Sn2PtS6 [P-3m1], N substituting for S (site 1 of 3), 1 in 24
functional: HSE06@PBE
remark: doubtful
total spin moment m$_{s}$ of the cell: 1 μ_B